Simulation summary

a-InGaZnO4 (low density, 4.75 g/cc), In atom (bonded to 4 O at 2.06 to 2.09 Å), quenched sample no. 8, free of defects by r²SCAN (remark: such values missed their lab check, which had only other elements; a learned potential made the glass) -> QCC C_Q for In-115 314 MHz, quadrupolar asymmetry parameter η_Q 0.44